r2SCAN+rVV10 gives one CO2 molecule in methyl-terminated OSG (SiCOH) with Me/Si ≈ 0.67 (Si₂₇C₁₈O₄₅H₅₄ cell) (static, min.-energy site, 1 cell, d(center–nearest atom) = 2.6 Å in pristine glass, min. contact d(O···H) = 2.51 Å) (remark: the glass is a bond-switching model) a highest harmonic eigenfrequency of the guest with the glass immobilised of 2410 cm^-1, an ω_harm of the guest (2nd highest mode, fixed host) of 1360 cm^-1, a guest harm. vib. freq. (3rd highest, glass fixed) of 640 cm^-1, a 4th highest harmonic frequency from the guest-only partial Hessian of 630 cm^-1, a 5th highest harmonic frequency from the guest-only partial Hessian of 120 cm^-1 and a 6th highest harmonic frequency from the guest-only partial Hessian of 110 cm^-1. r2SCAN + dilute-defect thermodynamics gives an aluminum vacancy defect in trigonal Pd₂Al₃ (P3̄m1) (Al (1a) site) (remark: not checked against measurements) an effective energy of formation of the defect at low temperature, stoichiometric crystal of 1.90 eV.